Simulation summary

Q: What does PBEsol give for the band of the O-H stretch of hydrogen-bonded OH bonded to two Zr (the lower in wavenumber of 2 such; one mode per cell) at the reacting site after the step O-H* + SiMe3(NMe2) → O-SiMe3* + HNMe2 on hydroxylated monoclinic ZrO2(001) slab carrying 7.5 bridging OH groups per square nanometer (supercell cross-section 1.1 nm²) (remark: not checked against measurements; the product may have lower forms; rough, from few k-points)?
A: The IR intensity per cell summed over both in-plane directions is 1900 km/mol.

Task: estimate the r2SCAN result for C at a vacancy of Pd near Pd on Al's site in Pd2Al3 in P-3m1 (in place of one Al atom on the 2d site).
Answer: C offset from the closest perfect-lattice Pd site 1.00 Å

Q: What does HSEsol give for a Ca-for-Ga substitution complexed with a Hf-for-Ga substitution in monoclinic Ga2O3 (ground-state configuration in each charge state) (remark: not checked against measurements)?
A: The ε(1+/0) − Ev is 0.47 eV, the d(ET − EV)/dp, +1/0 level is 12 meV/GPa and the pressure coefficient of the energy separation from the (+1/0) level up to the CBM is 33 meV/GPa.

Q: What does r2SCAN+rVV10 give for the reaction O-H* + SiI4 → O-SiI3* + HI (first ligand exchange) on α-cristobalite SiO2(101) with 4.9 single silanols per nm² (1.63 nm² cell)?
A: The E_HOMO − E_vac of the slab after the reaction step with any gaseous product removed is -6.88 eV, the position of the reacted slab's lowest empty electronic state relative to E_vac after release of any product gas is -2.82 eV and the μ_after − μ_before for the surface in this step (per cell, outward component, without any gaseous product) is 0.20 e Å.

Task: estimate the PBEsol on HSE06 geometries result for a Sc-for-Hf substitution in HfSiO4 in I4_1/amd (charge +1, spin 1, about C1 symmetry, nucleus: O with 1 Si at 1.71 Å, 1 Sc at 2.29 Å and 1 Hf at 2.40 Å, with the most spin) (remark: a lower, rearranged state exists).
Answer: Fermi contact hyperfine coupling a_iso of ¹⁷O -7.90 MHz, ¹⁷O dipolar hyperfine coupling T (A∥ = a_iso + 2T) -30.6 MHz, oxygen-17 quadrupole coupling constant (QCC) -4.80 MHz and ∫(ρ↑ − ρ↓) dV over the atom's Voronoi cell 0.422 electrons

Q: What does BEEF-vdW on rescaled rev-vdW-DF2 geometries give for a layer of N atoms adsorbed on the Rh(100) surface (5.2 at./nm² of N) (remark: the same calculation in rev-vdW-DF2 missed its lab check on pure metals)?
A: The integral adsorption energy per N atom relative to gaseous NH3 − 3/2 H2, negative if exothermic is 0.61 eV.

Task: estimate the rev-vdW-DF2 result for a single Sb adatom on clean Si(100)-p(2×2) with buckled dimers (remark: the same calculation in r2SCAN+rVV10 missed its lab check on barriers; the search for paths was incomplete; the adatom is metastable, as it's lower once it enters or rearranges the surface).
Answer: minimum activation energy for surface diffusion by hopping 0.368 eV

Q: What does r2SCAN on r2SCAN+rVV10 geometries give for the reaction In-O + H2S → In-SH + H-O of one molecule with one In-O bond in In2O3 in the amorphous state (site picked for a low product: 2.32 Å bond, attacked In coordinated by 5 O, leaving O coordinated by 4 In at 90°, 105°, 135° to the bond) (remark: the same calculation in r2SCAN+rVV10 missed its lab check on reaction energies; a learned potential made the glass; other bonds change too; the search is unsure in glasses with a metal; the molecule falls apart with no barrier; includes a lasting rearrangement of the glass)?
A: The E(product) − E(empty glass) − E(free molecule) is 1.30 eV.

Q: What does LAK with a full core hole on r2SCAN geometries give for an O atom (neighbours Ga at 1.86 Å (which has 4 O), Ga at 1.91 Å (4 O), Ga at 1.93 Å (4 O)) in amorphous 1:3:2 indium-gallium-zinc oxide (quenched structure 5, no defects, broadening of 1 eV, energy axis shifted so the ZnO peak matches experiment) (remark: not checked against measurements; a learned potential made the glass)?
A: The X-ray absorption cross-section σ at O K-edge peak 1 of 3 is 1.24 Mb, the O K-edge absorption cross section at the 2nd of 3 peaks is 1.05 Mb and the O K-edge XANES peak cross-section (peak 3 of 3) is 0.37 Mb.

Task: estimate the r2SCAN result for a free-standing wire, 1.25 nm across and running along [0001], of Re in P6_3/mmc (37 atoms/cell).
Answer: average bond length change upon relaxation from the ideal cut -1.5 % and maximum internuclear distance across the wire 10.8 Å

Task: estimate the LAK on r2SCAN geometries result for an O atom (bonded to 3 Ga at 1.86 to 1.94 Å) in amorphous 1:4:1 indium-gallium-zinc oxide (non-defective cell, melt-quench realization 6) (remark: such values missed their lab check; a learned potential made the glass).
Answer: ¹⁷O NMR quadrupolar coupling parameter C_Q 5.74 MHz

Task: estimate the r2SCAN+rVV10 result for an adsorbed In 6-mer on O-modified W(110) (2×1 adlayer, θ = 1/2, threefold-coordinated sites) (lowest-energy flat-lying configuration) (remark: the flat form isn't level).
Answer: d_min(In-In) in the cluster 3.08 Å, shortest distance to a surface O atom 2.35 Å, cluster net charge from Bader analysis 1.83 e, sum of the Hirshfeld spin moments of the cluster atoms 0.0 μ_B and cluster/support interaction energy with the isolated cluster kept at its adsorbed geometry (positive for attraction) 9.64 eV

Task: estimate the r2SCAN result for one impact of a neutral 5 eV O atom on β-Si3N4(0001) (clean, reconstructed surface) (incident along the normal, aimed at a point 0.1 Å from the highest Si atom, on a line that passes 0.10 Å from Si 0.6 Å below the top and 1.66 Å from N at the top, slab at 0 K, at the moment of the greatest force on the projectile) (remark: not checked against measurements; one trajectory, not a mean).
Answer: relative potential energy (reference: substrate at rest, projectile far from the surface) 3.40 eV

Task: estimate the r2SCAN result for an O atom (bonded to 1 Ga and 3 Zn; 3.72 Å from the defect) at interstitial H (charge -1; as a hydroxyl; nearest metals Zn at 2.5 Å, Ga at 2.5 Å, Zn at 2.6 Å, Zn at 2.7 Å and Zn at 3.0 Å) in amorphous oxide of Ga and Zn in the atomic ratio 1:2 (remark: not checked against measurements; a learned potential made the glass; metals trap two of the electrons, and in HSE06 such forms are almost never as stable as charge +1; includes a lasting rearrangement of the glass; without the cell's charged background, about 0.2 eV higher per unit of positive charge; with the core hole its sign may differ).
Answer: initial-state contribution to the O 1s binding energy shift from the average over O atoms in the defect-free film 0.22 eV and initial-state chemical shift of the O 1s XPS binding energy from the same atom's defect-free value 0.14 eV

Q: What does r2SCAN on r2SCAN+rVV10 geometries give for an Al atom (in CH3Al; bonded to C, and to 4 Mo of the surface) of reacted AlMeCl2 (split into CH3Al (on Mo) and 2 × Cl (on Mo)) on bare Mo(110) (coverage 0.89 per nm²) (remark: other products may be lower)?
A: The Bader charge on Al in the ground state is 1.35 e, the final-state partial charge on Al from Bader analysis, including the charge of the core hole is 0.28 e and the adsorbate's uptake of Bader electrons in response to core ionisation (overstates the charge transfer) is 1.89.

Task: estimate the optB88-vdW//rev-vdW-DF2 result for CH3OH* → CH2OH* + H* on Ir(111) with 2.5 Me-amd per nm² (1.61 nm² cell, Me-amd: N,N'-dimethylacetamidinate) (remark: the same calculation in rev-vdW-DF2 missed its lab check on clean surfaces' barriers).
Answer: forward activation barrier from the adsorbed reactant 0.94 eV, Ea of the reverse step, with the products adsorbed apart as the reference 0.89 eV and apparent activation energy relative to the gas-phase reactant 0.14 eV